crystal & case & method & remark & result \\
\hline
non-crystalline InGaZnO4 formed by cooling at 270 kelvin per picosecond & O atom (neighbours Ga at 1.90 Å (which has 5 O), Zn at 1.98 Å (4 O), Zn at 2.05 Å (4 O), In at 2.19 Å (5 O)), undefected host, quenched structure no. 1 & LAK ΔSCF on r²SCAN geometries & not checked against measurements; a learned potential made the glass & ΔBE(O 1s) relative to the O mean in the defect-free film -0.01 eV \\
monoclinic HfO2 & Hf-site Pb (Pb_Hf), charge 0, atom: O with 3 Hf at 2.17 to 2.23 Å and 1 Pb at 2.18 Å, 2.2 Å from the defect & PBEsol ΔSCF on r²SCAN geometries & such values missed their lab check & O 1s core-level shift relative to the same site in the perfect crystal -0.01 eV; O 1s binding energy minus its site-averaged value in the defect-free lattice 0.23 eV \\
dried non-crystalline SiO2 with strained, surface-exposed Si and free OH at an areal density of 1.4 nm⁻² & O atom (in C3H7O; bonded to C, and to Si of the surface; accepting an H bond from O) of reacted iPrOH (split into C3H7O (on Si) and H (on O)), coverage 0.69 × 10¹⁴ cm⁻² & r²SCAN ΔSCF on r²SCAN+rVV10 geometries & not checked against measurements; one small patch, and a learned potential made the glass; the surface is metastable, as it has a lower form; other products may be lower & core-level O 1s binding-energy shift (relative to O bonded to H and C in gaseous iPrOH) -0.29 eV; initial-state part of the O 1s shift (relative to O bonded to H and C in gaseous iPrOH) 1.23 eV; final-state (screening) part of the O 1s shift (relative to O bonded to H and C in gaseous iPrOH) -1.52 eV \\
amorphous HfO2 on an amorphous SiO2 substrate (structural model 2) & O atom (bonded to 2 Si at 1.58 to 1.60 Å with an angle of 164°; 5.9 Å into the amorphous SiO2 from the interface) in a stack & r²SCAN ΔSCF on HSE06 geometries & atoms' shifts narrowly missed their lab check; one small model of the interface; includes this model's interface dipole & O 1s core-level shift with respect to the mean binding energy in the a-HfO2 interior 1.97 eV \\
Al2O3 on In0.5Ga0.5As(001) (cation-term.) & O atom (bonded to 3 Al at 1.78 to 1.83 Å; 2.5 Å from the defect's centre; 2.5 Å into the amorphous Al2O3 from the interface) at an O vacancy (charge 0; 3.3 Å into the amorphous Al2O3 from the interface) in a stack & r²SCAN ΔSCF on HSE06 geometries & atoms' shifts narrowly missed their lab check; one small model of the interface; the alloy is an ordered stand-in & O 1s core-level shift relative to the same atom in the defect-free structure -0.12 eV \\
β-Ga2O3 & C–Ga complex (C_O–Ga_i), charge +1, on the Ga site with 4 O at 1.84 to 1.87 Å and the O site with 3 Ga at 1.84 to 1.94 Å, atom: O with 4 Ga at 1.90 to 2.05 Å, 2.0 Å from the defect & HSE06 ΔSCF on r²SCAN geometries & such values missed their lab check & O 1s core-level shift relative to the same site in the perfect crystal 0.86 eV; O 1s binding energy minus its site-averaged value in the defect-free lattice 0.63 eV \\
amorphous mixed oxide of indium, gallium and zinc in the atomic proportions 4:2:3 & O atom (neighbours In at 2.07 Å (which has 5 O), In at 2.09 Å (4 O), In at 2.20 Å (6 O); 2.55 Å from the defect) at an O vacancy holding one H (charge +1; as H on metal; the missing O was bonded to 3 In; nearest metals In at 2.1 Å, In at 2.2 Å, In at 2.4 Å, In at 3.1 Å and In at 3.2 Å) & HSE06 ΔSCF on r²SCAN geometries & not checked against measurements; a learned potential made the glass; without the cell's charged background, about 0.2 eV higher per unit of positive charge & ΔBE(O 1s) relative to the O mean in the defect-free film -0.10 eV \\
compressively strained SiO2/Si(001) (1.5% biaxial) & O atom (bonded to 2 Si at 1.63 to 1.64 Å with an angle of 141°; 0.4 Å into the Si from the interface) in a stack & r²SCAN ΔSCF on HSE06 geometries & atoms' shifts narrowly missed their lab check; one small model of the interface; includes this model's interface dipole & O 1s core-level shift with respect to the mean binding energy in the a-SiO2 interior -1.46 eV \\